Computed values

1. polar o-phase (Pca21) ZrO$_{2}$ (011) film with 8 layers of metal ions and vacuum on both sides, polar along c, unpassivated, lateral cell optimized, areas and face polarities as cut: r²SCAN+rVV10 (remark: not checked against measurements; the film left that phase as it relaxed, and what it became depends on the search) effective coordination number in cation layer 7, counted from the positively polarized surface 6.7, effective coordination number in cation layer 8, counted from the positively polarized surface 5.9